Simulation summary

crystal & symmetry & case & theory & result \\
\hline
rhombohedral ordered Mg$_{0.5}$Cd$_{0.5}$Se (01$\bar{1}$8) & R3m, #160 & terminated by MgCdSe$_2$ over MgCdSe$_2$, from the bulk band edges & HSE06 & ionization potential 6.4 eV \\
tetragonal MgBeSn$_2$As$_4$ (001) & I$\bar{4}$, #82 & terminated by half a layer of As over BeSn, from the bulk band edges & HSE06 & conduction band minimum below the vacuum level 4.2 eV \\